Simulation summary

## P42/nmc tetragonal Hf0.5Zr0.5O2, Sb on 6.25% of cation sites, compensating O vacancies on 1.56% of O sites, fully relaxed, single Hf15Zr15Sb2O63 SQS
r2SCAN+rVV10 results
remark: not checked against measurements; the tetragonal cell is distorted, and is tetragonal only on average
computed band gap (counting any defect levels): 3.2 eV

## β-Si3N4(10-10) surface terminated with 4.5 NH2 and 4.5 NH per nm², band of the scissor of NH2 bonded to Si (6 modes per cell), cell area 1.3 nm²
HSE06-D3(BJ) results
remark: not checked against measurements
infrared intensity (per cell, field normal to the surface): 130 km/mol

## beta-Ga2O3 [C2/m], interstitial N, net spin 0 μB at charge +3 and 1 μB at charge +2, in a metastable form at charge +3
HSE06 results
remark: the same atoms are lower as another defect; the host also self-traps holes; such energies were too low in their lab check
vertical photoionization energy (hole release from charge +3): 2.90 eV

## Si2H6(ads) → SiH3SiH2(ads) + H(ads) on Ru(0001) at a Si precoverage of 11.8 nm⁻², surface cell area 1.02 nm²
RPBE//rev-vdW-DF2 results
remark: not checked against measurements; the surface itself rearranges; the layer rearranges into a lower form than its reference; the layer has a lower arrangement that the search missed
reaction energy (each species adsorbed separately): -1.44 eV

## I + Ta system (two neutral atoms in free space), lowest electronic state found, unrestricted calculation
scalar-relativistic PBE0 results
remark: unlike r2SCAN's
net number of unpaired spins (0.45 Å apart): 2
net number of unpaired spins (1.5 Å apart): 2
net number of unpaired spins (1.6 Å apart): 2
net number of unpaired spins (1.8 Å apart): 2
net number of unpaired spins (2 Å apart): 2

## AsCl + F channel of gas-phase AsFCl dissociation
PBE0-D3(BJ)//ωB97X-D3(BJ) results
remark: not checked against measurements
bond dissociation energy at 0 K: 4.28 eV

## α-cristobalite SiO2(101) with 4.9 Q³ silanols/nm², O atom (in a molecule with no bond to the surface; bonded to C and Si; one of 2 alike) of intact adsorbed (3-aminopropyl)triethoxysilane, at a coverage of 0.61/nm²
HSE06 ΔSCF on r2SCAN+rVV10 geometries results
remark: not checked against measurements
core-level O 1s binding-energy shift (relative to O bonded to C and Si in gaseous APTES): 0.10 eV

## amorphous phase of In-Ga-Zn-O with 10:1:1 cation stoichiometry, O atom (neighbours Zn at 1.99 Å (which has 4 O), In at 2.17 Å (5 O), In at 2.28 Å (6 O), In at 2.38 Å (6 O); 2.6 Å from the defect) at an O vacancy (charge +2; the missing O was bonded to 3 In; nearest metals In at 2.4 Å, In at 2.6 Å, In at 2.9 Å, In at 2.9 Å and Zn at 3.2 Å), broadening of 1 eV, energy axis shifted so the ZnO peak matches experiment
r2SCAN with half a core hole results
remark: such values missed their lab check; a learned potential made the glass
onset of the O K-edge absorption (where the cross-section reaches 0.25 Mb): 530.95 eV
centroid of the O K-edge absorption (over 528 to 548 eV): 537.77 eV
peak energy of the O K-edge absorption (1st of 2 peaks): 532.9 eV
peak energy of the O K-edge absorption (2nd of 2 peaks): 539.0 eV

## S-vacancy defect in a free-standing WS2 monolayer (2H, tensile strain ε_xx = ε_yy = 2%)
dielectric-dependent range-separated hybrid r2SCAN results
remark: such values missed their lab check
transition level above valence band (0/-1): 2.02 eV
transition level below conduction band (0/-1): 0.40 eV
transition level relative to the vacuum level (0/-1): -4.30 eV

## a-InGaZnO4 (low density, 5.53 g/cc), 24 Ga atoms, defect-free, melt-quenched sample 7
r2SCAN results
remark: not checked against measurements; a learned potential made the glass
mean initial-state Ga 1s binding-energy shift (of the 18 bonded to 4 O, relative to the mean of all): 0.03 eV
mean initial-state Ga 1s binding-energy shift (of the 5 bonded to 5 O, relative to the mean of all): -0.12 eV

## W2C [P-31m], Mo migration by the vacancy mechanism, on W's site, paired with a vacancy of W
r2SCAN results
remark: not checked against measurements; activation energies built on it missed their lab check
migration barrier (along [001]): 2.79 eV
upper bound on the migration barrier (in all three dimensions): 3.08 eV
top of the highest hop in which the guest moves (above the lowest guest-vacancy pair): 2.51 eV

## In single atom on pristine GaS monolayer, free-standing, adatom at its adsorption site, supercell with 64 sheet atoms
HSE06+rVV10 on r2SCAN+rVV10 geometries results
highest filled level relative to the vacuum (on the atom's side): -3.71 eV
lowest empty level relative to the vacuum (on the atom's side): -3.23 eV

## gas-phase dissociative ionization e⁻ + SnH2(OMe) → SnH2 + OCH3⁺ (rearranged) + 2 e⁻
r2SCAN-D4//ωB97X-D3(BJ) results
remark: not checked against measurements
thermochemical threshold energy at 0 K: 9.64 eV

## aqueous [Ca(H2PO4)(H2O)7]⁺, dodecahedral, singlet, ligand bound by 1 phosphoryl O, protonated at phosphoryl O ×2; ligand, in any protonation state: phosphate
B3LYP-D4/C-PCM with 12 explicit outer waters results
mean bond length from Ca to the ligand's phosphoryl O: 2.330 Å
mean bond length from Ca to water: 2.544 Å
number of hydrogen bonds donated to the outer waters: 12
number of hydrogen bonds accepted from the outer waters: 7

## TiN(111) covered by a complete O layer continuing the N sublattice, with H on one third of the O atoms, WF6 adsorbed, 0.93 nm² supercell
transition-state theory on r2SCAN+rVV10 results
remark: not checked against measurements; crowded by its periodic images; the adsorbed molecule is an ion
Arrhenius activation energy of molecular desorption (250 °C): 0.89 eV
log10 of the prefactor of molecular desorption in s⁻¹ (250 °C): 15.4
log10 of the rate constant of molecular desorption in s⁻¹ (150 °C): 4.8
log10 of the rate constant of molecular desorption in s⁻¹ (250 °C): 6.8
log10 of the rate constant of molecular desorption in s⁻¹ (350 °C): 8.2
log10 of the rate constant of molecular desorption in s⁻¹ (450 °C): 9.1

## 4H-SiC, vacancy–P complex (VSi–PSi), 4H polytype, charge -2, spin 1/2, on the hexagonal site of Si and the quasi-cubic site of Si, about C1 symmetry, nucleus: C with 3 Si at 1.78 to 1.79 Å, 3.38 Å from the atom with the most spin
PBEsol on HSE06 geometries results
isotropic ¹³C hyperfine coupling a: 33.0 MHz
axial ¹³C hyperfine coupling b (A∥ = a + 2b): 18.4 MHz
net spin on the atom (in its Voronoi cell): 0.208 electrons

## Al3Sc [Pm-3m, cubic], free-standing [110] nanowire (d = 0.47 nm), 6 atoms per unit cell, composition Al4Sc2, T = 300 K, transport along the wire axis
RPBE on rescaled r2SCAN geometries results
remark: not checked against measurements
ballistic conductance (Fermi level shifted by -0.2 eV): 1.96 G₀
ballistic conductance (Fermi level shifted by -0.1 eV): 2.00 G₀
ballistic conductance (Fermi level shifted by +0.1 eV): 2.91 G₀
ballistic conductance (Fermi level shifted by +0.2 eV): 2.32 G₀

## bare p(2x2) Si(100) slab with buckled Si–Si dimers, band of the antisymmetric C-H stretch of CH3 bonded to Si (6 modes per cell) at the reacting site after the step SiMe3(NMe2) → SiMe3* + NMe2*, cell area 1.2 nm²
r2SCAN+rVV10 results
remark: the product may have lower forms
harmonic wavenumber of the band's lowest mode: 3068 cm-1
harmonic wavenumber of the band's highest mode: 3110 cm-1
harmonic wavenumber (as seen by a field normal to the surface): 3081 cm-1
harmonic wavenumber (as seen by a field parallel to the surface): 3090 cm-1

## amorphous phase of In-Ga-Zn-O with 4:2:3 cation stoichiometry, In atom (with a share of the trapped electrons; neighbours O at 2.13, 2.31, 2.35 and 2.35 Å; nearest metal Zn at 2.99 Å; 1.78 Å from the defect) at an O vacancy (charge 0; the missing O was bonded to 3 In and 1 Zn; nearest metals In at 1.8 Å, Zn at 1.8 Å, In at 2.5 Å, In at 3.1 Å and Zn at 3.6 Å)
r2SCAN results
remark: a learned potential made the glass
gain of s electrons in the atom's sphere (relative to the same atom without the defect): 0.15

## HF adsorbed on bare InP(110), coverage 0.68 per nm², intact
RPA+rSE@PBEsol//r2SCAN+rVV10 results
remark: not checked against measurements
adsorption energy (negative if bound): -0.58 eV

## substrate-free HfO2 film 6 cation layers thick, cut parallel to the (010) plane of the monoclinic P21/c crystal, with 1 NH in place of 1 O per face in a 26 Å² surface unit cell
PBEsol on r2SCAN+rVV10 geometries results
remark: not checked against measurements; sensitive to the arrangement of H
magnitude of the difference between its faces' vacuum levels: 0.00 eV

## gaseous MoO(OH)2⁺, doublet, cation of: dihydroxooxomolybdenum
ωB97X-D3(BJ) results
zero-point energy: 0.799 eV
lowest harmonic wavenumber: 145 cm-1
highest harmonic wavenumber: 3822 cm-1

## a shorted capacitor of wurtzite Al0.75Sc0.25N (0001) between N-ended ZrN(111) electrodes, 8 cation planes thick, ordered alloy with zigzag chains of the rarer cation, rock-salt ZrN strained to fit the film, single domain
LDA on r2SCAN+rVV10 geometries results
remark: the same calculation in HSE06 missed its lab check; an electrode reconstructed; an interface reacted
electron barrier (interface that the polarization points away from): 2.61 eV
electron barrier (interface that the polarization points toward): 2.11 eV
hole barrier (interface that the polarization points away from): 0.71 eV
hole barrier (interface that the polarization points toward): 1.22 eV

## gaseous C6H6, 10 Pa partial pressure, N2 buffer gas at 100 Pa
unimolecular rate theory on CCSD(T)//PBE0-D3(BJ) results
remark: the same calculation in ωB97M-V missed its lab check on main-group rates; faster routes may be missing
log10 of an upper bound on the total one-step unimolecular decomposition rate in s⁻¹ (100 °C): -48.2
log10 of an upper bound on the total one-step unimolecular decomposition rate in s⁻¹ (200 °C): -34.3
log10 of an upper bound on the total one-step unimolecular decomposition rate in s⁻¹ (300 °C): -25.2
log10 of an upper bound on the total one-step unimolecular decomposition rate in s⁻¹ (400 °C): -18.8